crystal  case  theory  remark  result
amorphous Ga2O3 (a-Ga2O3)  O atom (bonded to 3 Ga; 2.68 Å from the defect) (the higher in shift of 2 such) at an O vacancy holding one H (charge -1; as H on metal; the missing O was bonded to 3 Ga; nearest metals Ga at 1.6 Å, Ga at 1.6 Å, Ga at 2.1 Å, Ga at 3.3 Å and Ga at 3.4 Å)  r2SCAN  not checked against measurements; a learned potential made the glass; metals trap two of the electrons, and in HSE06 such forms are almost never as stable as charge +1; without the cell's charged background, about 0.2 eV higher per unit of positive charge; with the core hole its sign may differ  initial-state ΔBE(O 1s) vs. the O mean in the defect-free film 0.10 eV; defect-induced initial-state shift in the O 1s binding energy of the same atom -0.04 eV
amorphous InGaZnO4 (a-InGaZnO4)  O atom (bonded to 2 In and 1 Zn; 2.97 Å from the defect) at interstitial H (charge +1; as a hydroxyl; nearest metals Zn at 2.3 Å, In at 2.5 Å, In at 2.6 Å, Ga at 2.8 Å and Zn at 3.0 Å)  r2SCAN  not checked against measurements; a learned potential made the glass; without the cell's charged background, about 0.2 eV higher per unit of positive charge; with the core hole its sign may differ  initial-state ΔBE(O 1s) vs. the O mean in the defect-free film -0.23 eV; defect-induced initial-state shift in the O 1s binding energy of the same atom 0.05 eV
amorphous In-Ga oxide (In:Ga = 3:1)  O atom (bonded to 2 In and 1 Ga; 3.44 Å from the defect) at an O vacancy (charge +2; the missing O was bonded to 4 In; nearest metals In at 2.0 Å, In at 2.2 Å, In at 2.3 Å, In at 3.0 Å and Ga at 3.2 Å)  r2SCAN  not checked against measurements; a learned potential made the glass; without the cell's charged background, about 0.2 eV higher per unit of positive charge; with the core hole its sign may differ  initial-state ΔBE(O 1s) vs. the O mean in the defect-free film -0.15 eV; defect-induced initial-state shift in the O 1s binding energy of the same atom 0.23 eV
amorphous indium-zinc oxide (1:3 In:Zn)  O atom (neighbours Zn at 1.97 Å (which has 4 O), Zn at 1.98 Å (4 O), In at 2.09 Å (5 O), Zn at 2.37 Å (4 O); 2.52 Å from the defect) at an O vacancy holding one H (charge +1; as H on metal; the missing O was bonded to 1 In and 3 Zn; nearest metals Zn at 1.9 Å, Zn at 2.0 Å, In at 2.3 Å, Zn at 2.4 Å and Zn at 3.1 Å)  r2SCAN  not checked against measurements; a learned potential made the glass; without the cell's charged background, about 0.2 eV higher per unit of positive charge; with the core hole its sign may differ  initial-state ΔBE(O 1s) vs. the O mean in the defect-free film 0.24 eV; defect-induced initial-state shift in the O 1s binding energy of the same atom 0.77 eV
amorphous indium-zinc oxide (5:1 In:Zn)  O atom (bonded to 3 In; 3.52 Å from the defect) at interstitial H (charge -1; as H on metal; nearest metals In at 1.9 Å, In at 2.0 Å, In at 2.7 Å, In at 2.9 Å and In at 3.4 Å)  r2SCAN  not checked against measurements; a learned potential made the glass; usually not the lowest form at this charge; includes a lasting rearrangement of the glass; without the cell's charged background, about 0.2 eV higher per unit of positive charge; with the core hole its sign may differ  initial-state ΔBE(O 1s) vs. the O mean in the defect-free film -0.35 eV; defect-induced initial-state shift in the O 1s binding energy of the same atom -0.11 eV
In-Ga-Zn oxide (amorphous, 5:1:3 metal atomic ratio)  O atom (neighbours Zn at 1.84 Å (which has 4 O), In at 2.07 Å (5 O), In at 2.12 Å (5 O); 3.06 Å from the defect) at an O vacancy holding one H (charge +1; as H on metal; the missing O was bonded to 3 In and 1 Zn; nearest metals In at 1.9 Å, In at 2.5 Å, In at 2.5 Å, Zn at 2.6 Å and In at 3.3 Å)  r2SCAN  not checked against measurements; a learned potential made the glass; includes a lasting rearrangement of the glass; without the cell's charged background, about 0.2 eV higher per unit of positive charge; with the core hole its sign may differ  initial-state ΔBE(O 1s) vs. the O mean in the defect-free film -0.74 eV; defect-induced initial-state shift in the O 1s binding energy of the same atom -0.60 eV
amorphous In2O3  O atom (bonded to 4 In; 2.61 Å from the defect) at interstitial H (charge -1; as H on metal; nearest metals In at 1.8 Å, In at 2.0 Å, In at 2.2 Å, In at 3.0 Å and In at 3.4 Å)  r2SCAN  not checked against measurements; a learned potential made the glass; usually not the lowest form at this charge; includes a lasting rearrangement of the glass; without the cell's charged background, about 0.2 eV higher per unit of positive charge; with the core hole its sign may differ  initial-state ΔBE(O 1s) vs. the O mean in the defect-free film -0.34 eV; defect-induced initial-state shift in the O 1s binding energy of the same atom -0.17 eV
amorphous In-Ga-Zn oxide (In:Ga:Zn = 1:1:2)  O atom (neighbours Ga at 1.84 Å (which has 4 O), Zn at 1.95 Å (4 O), Zn at 1.95 Å (4 O), Zn at 2.41 Å (4 O); 2.58 Å from the defect) at an O vacancy holding one H (charge +1; as H on metal; the missing O was bonded to 1 In and 2 Zn; nearest metals Zn at 1.8 Å, Zn at 1.9 Å, In at 2.8 Å, Zn at 2.8 Å and Zn at 3.3 Å)  r2SCAN  not checked against measurements; a learned potential made the glass; without the cell's charged background, about 0.2 eV higher per unit of positive charge; with the core hole its sign may differ  initial-state ΔBE(O 1s) vs. the O mean in the defect-free film 0.53 eV; defect-induced initial-state shift in the O 1s binding energy of the same atom 0.60 eV
In-Ga-Zn oxide (amorphous, 1:3:2 metal atomic ratio)  O atom (bonded to 3 Ga; 3.03 Å from the defect) at an O vacancy (charge 0; the missing O was bonded to 3 Ga; nearest metals Ga at 1.4 Å, Ga at 1.7 Å, Ga at 2.1 Å, Ga at 3.5 Å and Ga at 3.5 Å)  r2SCAN  not checked against measurements; a learned potential made the glass; with the core hole its sign may differ  initial-state ΔBE(O 1s) vs. the O mean in the defect-free film -0.55 eV; defect-induced initial-state shift in the O 1s binding energy of the same atom -0.29 eV
amorphous indium-gallium oxide (1:5 In:Ga)  O atom (bonded to 4 Ga; 2.85 Å from the defect) at an O vacancy holding two H (charge +2; as one H on metal and a hydroxyl; the missing O was bonded to 1 In and 3 Ga; nearest metals Ga at 1.9 Å, Ga at 2.2 Å, Ga at 2.3 Å, In at 2.5 Å and Ga at 3.6 Å)  r2SCAN  not checked against measurements; a learned potential made the glass; without the cell's charged background, about 0.2 eV higher per unit of positive charge; with the core hole its sign may differ  initial-state ΔBE(O 1s) vs. the O mean in the defect-free film 0.76 eV; defect-induced initial-state shift in the O 1s binding energy of the same atom 0.10 eV
In-Ga-Zn oxide (amorphous, 1:1:4 metal atomic ratio)  O atom (bonded to 1 In and 3 Zn; 3.63 Å from the defect) at an O vacancy holding one H (charge -1; as H on metal; the missing O was bonded to 1 Ga and 2 Zn; nearest metals Ga at 1.9 Å, Zn at 2.0 Å, Zn at 2.5 Å, Zn at 3.5 Å and Zn at 3.6 Å)  r2SCAN  not checked against measurements; a learned potential made the glass; metals trap two of the electrons, and in HSE06 such forms are almost never as stable as charge +1; includes a lasting rearrangement of the glass; without the cell's charged background, about 0.2 eV higher per unit of positive charge; with the core hole its sign may differ  initial-state ΔBE(O 1s) vs. the O mean in the defect-free film -0.06 eV; defect-induced initial-state shift in the O 1s binding energy of the same atom 0.23 eV
amorphous In-Ga-Zn oxide (In:Ga:Zn = 4:2:3)  O atom (bonded to 1 In and 3 Zn; 3.99 Å from the defect) at interstitial H (charge +1; as a hydroxyl; nearest metals Ga at 2.3 Å, Zn at 2.4 Å, Ga at 2.8 Å, In at 3.1 Å and Zn at 3.2 Å)  r2SCAN  not checked against measurements; a learned potential made the glass; without the cell's charged background, about 0.2 eV higher per unit of positive charge; with the core hole its sign may differ  initial-state ΔBE(O 1s) vs. the O mean in the defect-free film -0.29 eV; defect-induced initial-state shift in the O 1s binding energy of the same atom -0.02 eV
amorphous In-Zn oxide (In:Zn = 1:5)  O atom (neighbours Zn at 2.00 Å (which has 4 O), Zn at 2.00 Å (3 O), Zn at 2.03 Å (4 O), In at 2.19 Å (6 O); 2.61 Å from the defect) at interstitial H (charge -1; as H on metal; nearest metals Zn at 1.7 Å, Zn at 1.7 Å, In at 2.7 Å, In at 3.0 Å and Zn at 3.0 Å)  r2SCAN  not checked against measurements; a learned potential made the glass; usually not the lowest form at this charge; without the cell's charged background, about 0.2 eV higher per unit of positive charge; with the core hole its sign may differ  initial-state ΔBE(O 1s) vs. the O mean in the defect-free film -0.14 eV; defect-induced initial-state shift in the O 1s binding energy of the same atom -0.32 eV
In-Ga-Zn oxide (amorphous, 2:1:1 metal atomic ratio)  O atom (bonded to 2 In and 2 Zn; 3.29 Å from the defect) at interstitial H (charge +1; as a hydroxyl; nearest metals Zn at 2.6 Å, In at 2.6 Å, In at 2.6 Å, Zn at 3.0 Å and Ga at 3.0 Å)  r2SCAN  not checked against measurements; a learned potential made the glass; without the cell's charged background, about 0.2 eV higher per unit of positive charge; with the core hole its sign may differ  initial-state ΔBE(O 1s) vs. the O mean in the defect-free film 0.71 eV; defect-induced initial-state shift in the O 1s binding energy of the same atom 0.12 eV
In-Ga-Zn oxide (amorphous, 1:3:6 metal atomic ratio)  O atom (bonded to 1 Ga and 3 Zn; 2.52 Å from the defect) at an O vacancy holding one H (charge -1; as H on metal; the missing O was bonded to 1 Ga and 3 Zn; nearest metals Zn at 1.4 Å, Zn at 1.4 Å, Zn at 1.6 Å, Zn at 3.4 Å and Zn at 3.4 Å)  r2SCAN  not checked against measurements; a learned potential made the glass; metals trap two of the electrons, and in HSE06 such forms are almost never as stable as charge +1; without the cell's charged background, about 0.2 eV higher per unit of positive charge; with the core hole its sign may differ  initial-state ΔBE(O 1s) vs. the O mean in the defect-free film 0.13 eV; defect-induced initial-state shift in the O 1s binding energy of the same atom 0.10 eV
In-Ga-Zn oxide (amorphous, 3:1:1 metal atomic ratio)  O atom (bonded to 2 In and 1 Ga; 2.95 Å from the defect) at an O vacancy (charge +2; the missing O was bonded to 3 In and 1 Ga; nearest metals Ga at 2.1 Å, In at 2.5 Å, In at 2.5 Å, In at 2.7 Å and In at 3.3 Å)  r2SCAN  not checked against measurements; a learned potential made the glass; without the cell's charged background, about 0.2 eV higher per unit of positive charge; with the core hole its sign may differ  initial-state ΔBE(O 1s) vs. the O mean in the defect-free film -0.01 eV; defect-induced initial-state shift in the O 1s binding energy of the same atom 0.07 eV
amorphous gallium-zinc oxide (1:5 Ga:Zn)  O atom (bonded to 1 Ga and 3 Zn; 3.39 Å from the defect) at an O vacancy (charge +2; the missing O was bonded to 4 Zn; nearest metals Zn at 1.9 Å, Zn at 2.4 Å, Zn at 2.7 Å, Zn at 2.8 Å and Ga at 3.1 Å)  r2SCAN  not checked against measurements; a learned potential made the glass; includes a lasting rearrangement of the glass; without the cell's charged background, about 0.2 eV higher per unit of positive charge; with the core hole its sign may differ  initial-state ΔBE(O 1s) vs. the O mean in the defect-free film 0.08 eV; defect-induced initial-state shift in the O 1s binding energy of the same atom 0.23 eV
amorphous In-Ga-Zn oxide (In:Ga:Zn = 3:1:2)  O atom (neighbours Zn at 2.02 Å (which has 4 O), In at 2.15 Å (5 O), In at 2.17 Å (6 O), Zn at 2.23 Å (5 O); 3.23 Å from the defect) at an O vacancy holding one H (charge +1; as H on metal; the missing O was bonded to 2 In and 2 Zn; nearest metals Zn at 1.8 Å, In at 2.1 Å, In at 2.5 Å, Zn at 2.6 Å and In at 3.1 Å)  r2SCAN  not checked against measurements; a learned potential made the glass; without the cell's charged background, about 0.2 eV higher per unit of positive charge; with the core hole its sign may differ  initial-state ΔBE(O 1s) vs. the O mean in the defect-free film 0.01 eV; defect-induced initial-state shift in the O 1s binding energy of the same atom -0.51 eV
In-Ga-Zn oxide (amorphous, 2:2:1 metal atomic ratio)  O atom (neighbours Ga at 1.85 Å (which has 4 O), Ga at 1.85 Å (4 O), In at 2.15 Å (5 O)), defect-free, quenched sample 4  r2SCAN  not checked against measurements; a learned potential made the glass  initial-state ΔBE(O 1s) vs. the O mean in the defect-free film 0.15 eV
In-Ga-Zn oxide (amorphous, 10:1:1 metal atomic ratio)  O atom (bonded to 3 In; 3.88 Å from the defect) at interstitial H (charge +1; as a hydroxyl; nearest metals In at 2.5 Å, In at 2.6 Å, In at 2.6 Å, In at 2.9 Å and In at 3.1 Å)  r2SCAN  not checked against measurements; a learned potential made the glass; without the cell's charged background, about 0.2 eV higher per unit of positive charge; with the core hole its sign may differ  initial-state ΔBE(O 1s) vs. the O mean in the defect-free film -0.56 eV; defect-induced initial-state shift in the O 1s binding energy of the same atom -0.02 eV
amorphous indium-gallium oxide (2:1 In:Ga)  O atom (bonded to 3 In and 1 Ga; to 4 In without the defect; 2.70 Å from the defect) at interstitial H (charge -1; as H on metal; nearest metals In at 1.9 Å, In at 1.9 Å, In at 2.8 Å, In at 3.0 Å and In at 3.3 Å)  r2SCAN  not checked against measurements; a learned potential made the glass; usually not the lowest form at this charge; includes a lasting rearrangement of the glass; without the cell's charged background, about 0.2 eV higher per unit of positive charge; with the core hole its sign may differ  initial-state ΔBE(O 1s) vs. the O mean in the defect-free film -0.13 eV; defect-induced initial-state shift in the O 1s binding energy of the same atom -0.85 eV
amorphous gallium-zinc oxide (1:1 Ga:Zn)  O atom (bonded to 2 Ga and 1 Zn; 2.91 Å from the defect) at an O vacancy holding one H (charge -1; as H on metal; the missing O was bonded to 2 Ga and 1 Zn; nearest metals Ga at 1.9 Å, Zn at 1.9 Å, Ga at 2.4 Å, Zn at 3.2 Å and Ga at 3.3 Å)  r2SCAN  not checked against measurements; a learned potential made the glass; metals trap two of the electrons, and in HSE06 such forms are almost never as stable as charge +1; without the cell's charged background, about 0.2 eV higher per unit of positive charge; with the core hole its sign may differ  initial-state ΔBE(O 1s) vs. the O mean in the defect-free film -0.39 eV; defect-induced initial-state shift in the O 1s binding energy of the same atom -0.12 eV
amorphous HfO2 between Ti3AlC(001) electrodes  model's only O atom bonded to four Hf and one Ti in the amorphous HfO2 in a stack  PBEsol on r2SCAN geometries  atoms' shifts narrowly missed their lab check; one small model of the interface; the stack's own moments are left out; the shift's zero is unsure by a few tenths of an eV  initial-state O 1s binding-energy shift (relative to the mean line 3 to 5.5 Å from the metal in the amorphous HfO2) 1.09 eV
In-Ga-Zn oxide (amorphous, 4:1:1 metal atomic ratio)  O atom (bonded to 3 In; 3.08 Å from the defect) at an O vacancy holding one H (charge -1; as H on metal; the missing O was bonded to 4 In; nearest metals Ga at 1.7 Å, In at 1.7 Å, In at 1.8 Å, In at 3.2 Å and Zn at 3.6 Å)  r2SCAN  not checked against measurements; a learned potential made the glass; it may ionize in a larger cell; metals trap two of the electrons, and in HSE06 such forms are almost never as stable as charge +1; without the cell's charged background, about 0.2 eV higher per unit of positive charge; with the core hole its sign may differ  initial-state ΔBE(O 1s) vs. the O mean in the defect-free film 0.29 eV; defect-induced initial-state shift in the O 1s binding energy of the same atom 0.06 eV